At the PBEsol+SOC level, Zr₄Au in I4/mmm shows a DOS within ~0.2 eV of EF of 0.931 states/eV per atom.
At the SCAN level, ScRhAu2 in P4/mmm shows a DOS within ~0.2 eV of EF of 0.150 states/eV per atom.
According to DFT-r2SCAN, MgRuGa in Pmmm has a DOS within ~0.2 eV of EF of 0.548 states/eV per atom, an average Fermi velocity of 4.709 10⁵ m/s, a free-carrier plasma energy averaged over all directions of 5.177 eV and a mean ρ0 × λ over crystal directions of 12.49 10⁻¹⁶ Ω m².
According to rev-vdW-DF2, Rh₂Sn₃Ge in Fmm2 (in the unit cell of Rh₂InSn₃) has a DOS within ~0.2 eV of EF of 0.434 states/eV per atom.
At the DFT (LDA) level, Rh4NiAu in P4/mmm shows a DOS within ~0.2 eV of EF of 1.600 states/eV per atom.
According to r2SCAN+SOC, V₃MoRu₂ in P4/mmm has a DOS within ~0.2 eV of EF of 0.906 states/eV per atom.
At the DFT (LDA) level, WP₂ in C2/m (+3% equibiaxial strain in (100), other strain components zero) shows a DOS within ~0.2 eV of EF of 0.324 states/eV per atom.
According to DFT-HSE06, Y₂Cu₆B in Fm3̄m has a DOS within ~0.2 eV of EF of 0.557 states/eV per atom.
According to DFT-HSE06, TiTaNi2Al4 in Pmm2 has a DOS within ~0.2 eV of EF of 0.368 states/eV per atom, an isotropic shear modulus μ (Hill approximation) of 49.07 GPa, a VRH-averaged elastic modulus E of 132.2 GPa, an isotropic Poisson ratio (VRH) of 0.347, a longitudinal sound speed in the polycrystalline material of 5.641 km/s and a polycrystalline shear wave velocity of 2.730 km/s.
At the DFT-HSE06 level, VTa2B2 in P4/mbm (on the lattice of VMo2B2) shows a DOS within ~0.2 eV of EF of 0.234 states/eV per atom.
At the DFT-PBEsol level, Y2NiPtC in P4/mmm shows a DOS within ~0.2 eV of EF of 0.456 states/eV per atom, an isotropic shear modulus μ (Hill approximation) of 59.85 GPa, a VRH-averaged elastic modulus E of 155.9 GPa, a C11 of 233.1 GPa, a C12 of 64.25 GPa and a C13 of 66.58 GPa.
According to r2SCAN+D3(BJ)-ATM, WAl₃ in Pmm2 has a DOS within ~0.2 eV of EF of 0.310 states/eV per atom and an average Fermi velocity of 5.676 10⁵ m/s.
At the TM level, Zr₃TaC in Pm3̄m (in the unit cell of Ti₃TaC) shows a DOS within ~0.2 eV of EF of 0.697 states/eV per atom.
At the rMS-RPBEl level, CaFeCoP₂ in I4̄m2 (remark: doubtful: it relaxed to a cell whose proportions differ from the given one's by over 8%) shows a DOS within ~0.2 eV of EF of 0.397 states/eV per atom.
According to DFT-r2SCAN, V₃MoO₆ in R3 (remark: doubtful) has a DOS within ~0.2 eV of EF of 0.479 states/eV per atom, a degree of spin polarisation around EF of 96.94 % and a maximum spin magnetic moment on a single atom of 1.565 μB.
At the DFT-PBEsol level, PtRhAl₂ in I4/mmm shows a DOS within ~0.2 eV of EF of 0.257 states/eV per atom, an average Fermi velocity of 8.822 10⁵ m/s, an isotropic shear modulus μ (Hill approximation) of 86.93 GPa, a VRH-averaged elastic modulus E of 229.1 GPa, a C11 of 309.5 GPa and a C12 of 145.2 GPa.
According to PBEsol+SOC, MoIrGe in F4̄3m has a DOS within ~0.2 eV of EF of 0.789 states/eV per atom and an average Fermi velocity of 3.453 10⁵ m/s.
At the SOGGA level, Rh₂Au₃ in I4/mmm shows a DOS within ~0.2 eV of EF of 1.268 states/eV per atom, a degree of spin polarisation around EF of -14.13 % and a maximum spin magnetic moment on a single atom of 0.452 μB.
At the DFT-PBEsol level, MgCu3B in Pm-3m shows a DOS within ~0.2 eV of EF of 0.322 states/eV per atom, a free-carrier plasma energy averaged over all directions of 5.276 eV and a mean ρ0 × λ over crystal directions of 12.48 10⁻¹⁶ Ω m².
According to DFT-PBEsol, LaLuZrGa₂ in I4̄m2 (8 GPa) has a DOS within ~0.2 eV of EF of 0.973 states/eV per atom.
According to MS1, LiRh2NiC in P4/mmm (on the lattice of MgRh2NiC) has a DOS within ~0.2 eV of EF of 0.414 states/eV per atom, a degree of spin polarisation around EF of -53.85 % and a maximum spin magnetic moment on a single atom of 0.569 μB.
At the HSEsol+SOC level, CaGa₂Si₂ in P3̄m1 (in the unit cell of LaGa₂Si₂) shows a DOS within ~0.2 eV of EF of 0.225 states/eV per atom.
According to revTPSS, TiVCr₄ in F4̄3m (in the unit cell of TiTaCr₄) has a DOS within ~0.2 eV of EF of 0.724 states/eV per atom.
At the DFT-HSE06 level, CoPd2Si6 in P-3m1 (on the lattice of CoNi2Si6) shows a DOS within ~0.2 eV of EF of 0.119 states/eV per atom.